Computed values

- Ba2AgTeO6 (space group I4/m): DFT-r2SCAN 298 K rms displacement ⟨u_c²⟩^(1/2) of oxygen atoms 0.120 Å, u_rms of O perpendicular to c at 298 K 0.102 Å